Computed values

bare Ru(0001), surface Ru atom (bonded to 9 Ru, and to C of the adsorbate; level with the adsorbate-free surface's top heavy atom; one of 2 alike) beside reacted W(CO)6 (split into C5O5W (on Ru) and CO (on Ru)), coverage 0.99 per nm² by r2SCAN ΔSCF on r2SCAN+rVV10 geometries (remark: its lab check passed, but had no case like this; other products may be lower) => EB(Ru 3d5/2) (EF = 0, calibrated to one experimental line) 279.59 eV, Ru 3d5/2 chemical shift referenced to the substrate's own Ru 3d5/2 line -0.41 eV, initial-state part of BE(Ru 3d5/2) − BE(substrate Ru 3d5/2) -0.35 eV, final-state (screening) contribution to the Ru 3d5/2 binding energy shift from the substrate line -0.06 eV